CoSO4 (Pnma), F dopant on an O site (F_O) (3-fold site), 1 of 32 replaced
functional: r2SCAN+rVV10
remark: not the ground state
substitution energy: 1.64 eV

chalcopyrite InAgSe2, Na dopant on an In site (Na_In), 1 of 8 replaced
functional: MS0
remark: doubtful: it includes the strain energy of another functional's geometry
substitution energy: 0.85 eV

MgZrSc5Sn (Amm2)
functional: PET-OMat-S (machine-learned potential)
volume: 23.2 Å³/atom

rhombohedral Al4C3 (R-3m), Ir dopant on an Al site (Ir_Al) (4-fold site), 1 of 36 replaced
functional: AM05
calculated widest gap near the Fermi level: 0.622 eV
calculated gap between filled and empty levels: 0.622 eV
experimental value: undoped Al4C3 (R-3m): band gap = 3.0 eV (approximate value)

Ni2Pt(001) slab (Cmcm), 9.2 Å thick film
functional: optB88-vdW
magnetic moment: 0.59 μB/atom

tetragonal HfO2, vanadium dopant on a Hf site, 1 of 16 replaced
functional: DFT (PBEsol)
calculated gap between filled and empty levels: 0.130 eV

Ga4SrO7 (C2/c)
functional: r2SCAN meta-GGA
calculated widest gap near the Fermi level: 3.212 eV
calculated gap between filled and empty levels: 3.212 eV

In2Te5(II) (C2/c), sheet, 2 layers
functional: r2SCAN+D3(BJ)
remark: doubtful: the cells may differ in a second way, such as a distortion that only some of them made, so their differences needn't come from the stated change
cleavage energy: 0.31 J/m2

Sn2Ca2Se3S (I4/mmm)
functional: HSE06 hybrid DFT
formation energy: -1.31 eV/atom

Ca2ScPd3As4 (P-4m2)
functional: HISS
density of states within about 0.4 eV of the Fermi level: 0.309 states/eV per atom

Ni4Y2GeAs3 (P-4m2)
functional: r2SCAN meta-GGA
lattice constant a: 4.059 Å
lattice constant c: 9.568 Å

Ca3MnNiO6 (R-3c), neutral Mn-on-Ni antisite, 44-atom cell
functional: GW (G0W0@r2SCAN)
remark: not the ground state
calculated widest gap near the Fermi level: 3.402 eV
calculated gap between filled and empty levels: 3.402 eV